compound; space group; method; formation energy from the elements [eV atom⁻¹]; lab value
tetragonal Zn2SiSe4; I-42m; r2SCAN+rVV10; -0.68; -
Ti2Mo2C3; C2/m; r2SCAN meta-GGA; -0.62; -
hexagonal SnErLi; P63mc; r2SCAN meta-GGA; -0.73; -
trigonal NbCa2N2; P-3m1; r2SCAN+rVV10; -1.09; -
hexagonal Sn6Mn6Ho; P6/mmm; r2SCAN meta-GGA; -0.18; -
calcium-ferrite-type Ga2CaO4; -; HSEsol; -2.40; -
orthorhombic TlEr3S; Pnma; r2SCAN meta-GGA; -1.12; -
CsGdMo2O8; Pccm; r2SCAN+U; -2.53; -
Zr3WN6; Cmc21; r2SCAN+rVV10; -1.48; -
rhombohedral GaHgSbTe; R3m; r2SCAN+rVV10; -0.18; -
orthorhombic Tb2S3; Pnma; HSE06+D3; -2.46; -
alpha-LaC2; -; r2SCAN meta-GGA; -0.32; formation enthalpy -17 kcal/mol, or -0.246 eV/atom (298 K)